DFT results

(101) surface of α-cristobalite SiO$_2$ with 4.9 Q³ silanols/nm², band of the antisymmetric C-H stretch of CH3 bonded to Si (6 modes per cell) at the reacting site before the step O-SiMe3* + MgCp2 → O-Mg(C5H5)* + Si(C5H5)Me3 (earlier: SiMe3(NMe2) binds at O-H and loses NMe2 as HNMe2), 1.6 nm² surface cell by r2SCAN+rVV10 (remark: such values missed their lab check in r2SCAN+rVV10) -> harmonic vibrational frequency of the band's lowest mode 3089 1/cm, harmonic wavenumber of the highest mode in the band 3098 1/cm, ν̃_harm (E ⊥ surface) 3097 1/cm, harmonic frequency for in-plane polarization 3091 1/cm